Computed values

When monoclinic NaAg₃O₄ (P2₁/c, #14) is calculated with r2SCAN, the density is 6.44 g/cm^3, the energy above the lowest-energy combination of other phases is 56 meV atom⁻¹ and the E_coh is 3.09 eV/atom.
We ran r²SCAN+rVV10 on rhombohedral HgPdF₆ (R-3, #148) and found that its density is 6.54 g/cm^3, its energy above the lowest-energy combination of other phases is -40 meV atom⁻¹ and its E_coh is 2.88 eV/atom.
When MnCu3P2 (R-3m) is calculated with r2SCAN, the density is 5.67 g/cm^3, the energy above the lowest-energy combination of other phases is 127 meV atom⁻¹, the E_coh is 3.74 eV/atom and the total DOS at the Fermi energy is 0.22 per eV per atom.
We ran r²SCAN+rVV10 on monoclinic Sc₅Te₄Se₄ (P2/m, #10) and found that its density is 4.93 g/cm^3, its energy above the lowest-energy combination of other phases is 105 meV atom⁻¹, its E_coh is 4.78 eV/atom and its total DOS at the Fermi energy is 0.32 per eV per atom.
When Cs2MgS3 (C2/m) is calculated with r²SCAN+rVV10, the density is 3.49 g/cm^3, the energy above the lowest-energy combination of other phases is 56 meV atom⁻¹ and the E_coh is 3.40 eV/atom.
We ran r2SCAN on tetragonal IrPd₂Al₂Bi (P4/nmm, #129) and found that its density is 10.75 g/cm^3, its energy above the lowest-energy combination of other phases is 35 meV atom⁻¹, its E_coh is 4.86 eV/atom and its total DOS at the Fermi energy is 0.25 per eV per atom.
We ran r2SCAN on Ti4Au6N3 (R-3m) and found that its density is 13.08 g/cm^3, its energy above the lowest-energy combination of other phases is 23 meV atom⁻¹, its E_coh is 5.12 eV/atom and its total DOS at the Fermi energy is 0.38 per eV per atom.
When zinc-blende GeSi (F-43m) is calculated with r2SCAN, the density is 3.92 g/cm^3 and the E_coh is 4.26 eV/atom.
When monoclinic Ga₃AlTa₂Sb₂O₁₆ (P2, #3) is calculated with r2SCAN, the density is 7.25 g/cm^3, the energy above the lowest-energy combination of other phases is 22 meV atom⁻¹ and the E_coh is 5.59 eV/atom.
When rhombohedral Be₃₂NiTe₃₂ (R3m, #160) is calculated with r2SCAN, the density is 5.06 g/cm^3, the energy above the lowest-energy combination of other phases is 30 meV atom⁻¹ and the E_coh is 3.49 eV/atom.
When rhombohedral CuTe (R-3m, #166) is calculated with r²SCAN+D4, the density is 6.77 g/cm^3, the energy above the lowest-energy combination of other phases is 75 meV atom⁻¹ and the total DOS at the Fermi energy is 0.61 per eV per atom. As measured, CuTe (orthorhombic, Pmmn) has a density of 7.09 g/cm³ (298 K).
We ran r2SCAN on monoclinic Co₃NiPd₂ (Pm, #6) and found that its density is 10.12 g/cm^3, its energy above the lowest-energy combination of other phases is 69 meV atom⁻¹, its E_coh is 4.46 eV/atom and its total DOS at the Fermi energy is 0.62 per eV per atom.
We ran r2SCAN on tetragonal BaHf₁₂Se₈ (P4/mmm, #123) and found that its density is 9.21 g/cm^3, its energy above the lowest-energy combination of other phases is 63 meV atom⁻¹, its E_coh is 5.78 eV/atom and its total DOS at the Fermi energy is 0.38 per eV per atom.
When rhombohedral KNbO₂ (R3m, #160) is calculated with r2SCAN, the density is 5.36 g/cm^3, the energy above the lowest-energy combination of other phases is 41 meV atom⁻¹ and the E_coh is 5.55 eV/atom.
When orthorhombic Tm₃Pd₃Ga₈ (Immm, #71) is calculated with r2SCAN, the density is 9.34 g/cm^3, the energy above the lowest-energy combination of other phases is 2 meV atom⁻¹ and the total DOS at the Fermi energy is 0.30 per eV per atom.
We ran r2SCAN on BeB2 (Cmcm) and found that its density is 2.21 g/cm^3, its energy above the lowest-energy combination of other phases is -37 meV atom⁻¹, its E_coh is 5.50 eV/atom and its total DOS at the Fermi energy is 0.08 per eV per atom. Experimentally, BeB2 (phase not stated) has a density of 2.42 g/cm³ (pycnometry).
We ran r2SCAN on orthorhombic LaVO₃ (Pnma, #62) and found that its density is 6.56 g/cm^3, its energy above the lowest-energy combination of other phases is -53 meV atom⁻¹ and its E_coh is 6.71 eV/atom.
We ran r2SCAN on tetragonal NbFe₂Ni₈Ga₅ (P4/mmm, #123) and found that its density is 8.75 g/cm^3, its energy above the lowest-energy combination of other phases is 62 meV atom⁻¹, its E_coh is 4.47 eV/atom and its total DOS at the Fermi energy is 0.53 per eV per atom.
When tetragonal Ni₃Cu₂Be₄In (P4/nmm, #129) is calculated with r2SCAN, the density is 6.82 g/cm^3, the E_coh is 4.19 eV/atom and the total DOS at the Fermi energy is 0.33 per eV per atom.
We ran r2SCAN on Ir2Ga (P2/m) and found that its density is 17.81 g/cm^3, its energy above the lowest-energy combination of other phases is 51 meV atom⁻¹, its E_coh is 5.94 eV/atom and its total DOS at the Fermi energy is 0.42 per eV per atom.
We ran r²SCAN+rVV10 on hexagonal InTa₃Se₆ (P-62m, #189) and found that its density is 7.54 g/cm^3, its energy above the lowest-energy combination of other phases is 13 meV atom⁻¹, its E_coh is 5.20 eV/atom and its total DOS at the Fermi energy is 0.49 per eV per atom.
We ran r2SCAN on ScAl2 (Cmmm) (no spin) and found that its density is 3.04 g/cm^3, its E_coh is 4.20 eV/atom and its total DOS at the Fermi energy is 0.458 per eV per atom. As measured, ScAl2 (Fd-3m) has a density of 3.017 g/cm³ (X-ray density).
When Co9Ga8Sb2 (P-1) is calculated with r2SCAN, the density is 9.03 g/cm^3, the energy above the lowest-energy combination of other phases is 121 meV atom⁻¹, the E_coh is 3.76 eV/atom and the total DOS at the Fermi energy is 0.30 per eV per atom.
When LuSc3As4 (Pm-3m) is calculated with r2SCAN, the density is 5.97 g/cm^3, the energy above the lowest-energy combination of other phases is 14 meV atom⁻¹, the E_coh is 5.08 eV/atom and the total DOS at the Fermi energy is 0.10 per eV per atom.